- NaBiZr2O6 in R3: r²SCAN+D3(BJ)-ATM electron effective mass 0.65 mₑ
- Cu2S3 in #43: PBEsol electron effective mass 0.49 mₑ